Simulation summary

formula, symmetry, case, functional, result
ordered Ta0.75Nb0.25C, Cmmm, +3% isotropic strain within the (001) plane, MACE-MPA-0 (machine-learned potential), strain energy E_s 40.31 meV/atom; mean in-plane normal stress in the tension-positive convention 18.23 GPa
VHfTaS6, P3m1, under uniaxial strain of +1% in the [1-100] direction, PBE, density of states N(E) averaged over approximately E_F ± 0.2 eV 0.341 states/eV per atom; DOS spin polarization near E_F 42.62 %; largest on-site spin moment 1.419 μB
Na3As-type Na3Sb, -, "(0001) biaxial strain, ε_∥ = +1.5%, ε_⊥ = 0", PBEsol, electron band mass 0.06 m_0
WGe2SiO8, Immm, -1.2% isotropic strain within the (001) plane, PBE, calculated energy band gap 0.00 eV